Calculated properties

quartz (SiO$_2$) [P3$_2$21], B–B complex (B$_\text{Si}$–B$_\text{Si}$), charge -1, spin 1/2, about C1 symmetry, nucleus: B with 4 O at 1.42 to 1.61 Å, part of the defect, 1.61 Å from the atom with the most spin by hybrid DFT (HSE06) (remark: in a test radical the isotropic part was over 25% off the all-electron value) => isotropic ¹¹B hyperfine coupling constant -13.8 MHz, ¹¹B anisotropic hyperfine constant b (A∥ = a + 2b) 3.07 MHz
Si, B-vacancy complex (V$_\text{Si}$–B$_\text{Si}$), charge 0, spin 1/2, about Cs symmetry, nucleus: B with 3 Si at 2.03 to 2.04 Å, part of the defect, 4.37 Å from the atom with the most spin by DD-PBE0 on HSE06 geometries => isotropic ¹¹B hyperfine coupling constant 0.87 MHz, ¹¹B anisotropic hyperfine constant b (A∥ = a + 2b) 0.78 MHz, boron-11 quadrupole coupling constant (QCC) 3.97 MHz, spin density integrated over the atom's Voronoi cell 0.007 electrons
BN [F-43m], interstitial B, charge +2, spin 1/2, about C3v symmetry, nucleus: B with 4 N at 1.47 to 1.71 Å and 1 B at 1.72 Å, 1.72 Å from the atom with the most spin, mean of 3 alike by r2SCAN on HSE06 geometries (remark: this charge is never the stable one; in a test radical the isotropic part was over 25% off the all-electron value) => isotropic ¹¹B hyperfine coupling constant -6.88 MHz, ¹¹B anisotropic hyperfine constant b (A∥ = a + 2b) 3.90 MHz
4H-SiC [P6$_3$mc], F–B complex (F$_\text{C}$–B$_\text{C}$), 4H polytype, charge +1, spin 1/2, on the quasi-cubic site of C and the quasi-cubic site of C, about C1 symmetry, nucleus: B with 4 Si at 1.87 to 1.96 Å, part of the defect, 4.9 Å from the atom with the most spin by PBEsol on HSE06 geometries (remark: this charge is never the stable one) => isotropic ¹¹B hyperfine coupling constant -1.08 MHz, ¹¹B anisotropic hyperfine constant b (A∥ = a + 2b) 1.78 MHz, boron-11 quadrupole coupling constant (QCC) 0.57 MHz, spin density integrated over the atom's Voronoi cell 0.021 electrons
sinoite (Si$_2$N$_2$O), B dopant on a Si site, charge +1, spin 1, about C1 symmetry, nucleus: B with 1 O at 1.42 Å and 3 N at 1.53 to 1.65 Å, part of the defect, 1.63 Å from the atom with the most spin by hybrid DFT (HSE06) (remark: in a test radical the isotropic part was over 25% off the all-electron value) => isotropic ¹¹B hyperfine coupling constant -15.7 MHz, ¹¹B anisotropic hyperfine constant b (A∥ = a + 2b) 0.88 MHz
beta-Si$_3$N$_4$, O–B complex (O$_\text{N}$–B$_\text{Si}$), charge -1, spin 1/2, on the N site with 3 Si at a mean 1.74 Å, about C1 symmetry, nucleus: B with 3 N at 1.52 to 1.55 Å and 1 Si at 2.27 Å, part of the defect and with the most spin by hybrid DFT (HSE06) (remark: this charge is never the stable one; in a test radical the isotropic part was over 25% off the all-electron value) => isotropic ¹¹B hyperfine coupling constant 78.3 MHz, ¹¹B anisotropic hyperfine constant b (A∥ = a + 2b) 37.1 MHz